Calculated properties

Formula; Space group; System; Theory; Remark; Result
C₄H₃N₃; Pc, monoclinic; ε_[001] = +1.5%, uniaxial; LDA; -; "hole effective mass m_h* harmonically averaged over directions 4.615 mₑ; elastic strain energy 0.511 meV/atom; uniaxial stress (tension positive) 1.114 GPa"
CdHgZn₂Te₄; Amm2, orthorhombic; Cm chemical order, 46% hetero-pairs; GLLB-SC; -; hole effective mass m_h* harmonically averaged over directions 0.151 mₑ
Sr₃Al₃Si₂SbO₁₄; P321, trigonal; -; mBJ; doubtful; hole effective mass m_h* harmonically averaged over directions 6.628 mₑ
Kr; P63/mmc; -; LDA (VWN); doubtful; hole effective mass m_h* harmonically averaged over directions 3.028 mₑ
K₂LaNb₅O₁₅; P4/mbm, tetragonal; (001) biaxial strain, ε_∥ = -3.6%, ε_⊥ = 0; PBEsol; -; "hole effective mass m_h* harmonically averaged over directions 2.457 mₑ; elastic strain energy 42.85 meV/atom; average in-plane stress (tensile positive) -14.88 GPa"
C2N2S2Se; Pnma; +1.2% biaxial strain in the (001) plane; r2SCAN+D3(BJ); -; "hole effective mass m_h* harmonically averaged over directions 2.328 mₑ; elastic strain energy 0.285 meV/atom; average in-plane stress (tensile positive) 0.207 GPa"
Ba₆MoWO₁₂; R3̄, rhombohedral; -2% (101̄0) biaxial strain; PBEsol; doubtful; hole effective mass m_h* harmonically averaged over directions 3.470 mₑ
ZnSi2O5; C2/c; -; r2SCAN; -; hole effective mass m_h* harmonically averaged over directions 2.090 mₑ